Computed values

When Hf₅N₂ in C2/c is calculated with r2SCAN, the elongation of the equilibrium shape is 1.1, the flatness of the equilibrium shape is 1.024, the share of the equilibrium shape on its main form of face is 27 %, the mean surface energy of the equilibrium shape is 2.13 J/m², the formation energy of a 5 nm particle is -0.880 eV per atom and the sphericity of the equilibrium shape is 0.94. When Ca₃Pt₂Zn₂P₄ in P3̄m1 is calculated with r2SCAN, the elongation of the equilibrium shape is 1, the flatness of the equilibrium shape is 1.438, the share of the equilibrium shape on its main form of face is 49 %, the mean surface energy of the equilibrium shape is 0.77 J/m², the formation energy of a 5 nm particle is -0.939 eV per atom and the sphericity of the equilibrium shape is 0.89. When Ga2GeTe in I-42d is calculated with r2SCAN+rVV10, the elongation of the equilibrium shape is 1.04, the flatness of the equilibrium shape is 1, the share of the equilibrium shape on its main form of face is 38 %, the mean surface energy of the equilibrium shape is 0.76 J/m², the formation energy of a 5 nm particle is -0.069 eV per atom and the sphericity of the equilibrium shape is 0.96. We ran r2SCAN on Cu₅Ge₂ in Cmcm and found that its elongation of the equilibrium shape is 1.11, its flatness of the equilibrium shape is 1.071, its mean surface energy of the equilibrium shape is 1.06 J/m², its formation energy of a 5 nm particle is 0.184 eV per atom and its sphericity of the equilibrium shape is 0.95. When Sc₆MgIr₅ in Immm is calculated with r2SCAN (remark: with most of the surface rearranged), the elongation of the equilibrium shape is 1, the flatness of the equilibrium shape is 1.04, the share of the equilibrium shape on its main form of face is 21 %, the mean surface energy of the equilibrium shape is 1.677 J/m², the formation energy of a 5 nm particle is -0.739 eV per atom and the sphericity of the equilibrium shape is 0.96. When Ac₅GeTe₄ in I4/m is calculated with r2SCAN+rVV10, the elongation of the equilibrium shape is 1, the flatness of the equilibrium shape is 1.019, the share of the equilibrium shape on its main form of face is 48 %, the mean surface energy of the equilibrium shape is 0.65 J/m², the formation energy of a 5 nm particle is -1.467 eV per atom and the sphericity of the equilibrium shape is 0.85. We ran r2SCAN on Sc₄S₃ in Cmmm and found that its elongation of the equilibrium shape is 1.08, its flatness of the equilibrium shape is 1.006, its share of the equilibrium shape on its main form of face is 68 %, its mean surface energy of the equilibrium shape is 0.74 J/m², its formation energy of a 5 nm particle is -1.679 eV per atom and its sphericity of the equilibrium shape is 0.81. When SnAs₂ in Pa3̄ is calculated with r2SCAN+rVV10, the elongation of the equilibrium shape is 1, the flatness of the equilibrium shape is 1, the share of the equilibrium shape on its main form of face is 54 %, the mean surface energy of the equilibrium shape is 0.509 J/m², the formation energy of a 5 nm particle is 0.049 eV per atom and the sphericity of the equilibrium shape is 0.93.